Calculated properties

bond scission of adsorbed BF3 that gives BF2* and F* on molybdenum (321) | RPBE//rev-vdW-DF2 | Ea from the adsorbed reactant: 0.42 eV | energy of the activated complex relative to the reactant in the gas phase: 0.26 eV
CH3CH* → CH2CH* + H* on the Mo/N-terminated β-Mo2N(001) surface | optB88-vdW//rev-vdW-DF2 (remark: the same calculation in rev-vdW-DF2 missed its lab check) | Ea from the adsorbed reactant: 0.42 eV
the reaction Ru(dmbd)(CO)3* → Ru(CH3C(CH2)C(CH2)CH2)(CO)3* + H* on Ru(10-15), dmbd: 2,3-dimethylbutadiene | optB88-vdW//rev-vdW-DF2 (remark: the same calculation in rev-vdW-DF2 missed its lab check; it probably has a faster way to split; only an estimate, as no saddle converged) | Ea from the adsorbed reactant: 0.60 eV | energy of the activated complex relative to the reactant in the gas phase: -3.24 eV
the reaction CH2* → CH* + H* on Al-terminated RuAl(100) | r2SCAN+rVV10//rev-vdW-DF2 (remark: the same calculation in rev-vdW-DF2 missed its lab check) | Ea from the adsorbed reactant: 1.44 eV
reaction Ir(chd)* → Ir* + chd* on Ir(111), chd: 1,3-cyclohexadiene | rev-vdW-DF2 (remark: this method missed its lab check; DFT didn't follow the whole path) | Ea from the adsorbed reactant: 1.07 eV
*CH2NH2 → *CHNH2 + *H on NbSi2(10-12) (Si-terminated) | r2SCAN+rVV10//rev-vdW-DF2 (remark: the same calculation in rev-vdW-DF2 missed its lab check; the surface itself rearranges) | Ea from the adsorbed reactant: 1.19 eV
bond scission of adsorbed AlHCl2 that gives AlHCl* and Cl* on rhodium (111) | RPBE//rev-vdW-DF2 | Ea from the adsorbed reactant: 0.24 eV | energy of the activated complex relative to the reactant in the gas phase: -1.69 eV
SiHCH3* → SiCH3* + H* on the Si-terminated C54-TiSi2(111) surface | rev-vdW-DF2 (remark: this method missed its lab check) | Ea from the adsorbed reactant: 0.36 eV